crystal, case, functional, remark, O-Hf bond length (min) [angstrom], longest O-Hf bond distance [angstrom], distance from surface O to the bonded Hf atom of the adsorbate [angstrom]
"hydroxylated m-HfO2(-111) surface with terminal OH, bridging OH and H2O coverages of 2.3, 2.3 and 2.3 nm⁻²", "surface O atom (bonded to 2 Hf, and to Hf of the adsorbate; 1.0 Å below the adsorbate-free surface's top heavy atom) beside reacted Hf(NMe2)4 (split into C6H19HfN3 (with H from the slab, on Hf and O) and C2H7N (with H from the slab, with no bond to the surface)), coverage = 0.76/nm2", r2SCAN+rVV10, other products may be lower, 2.09, 2.17, 2.01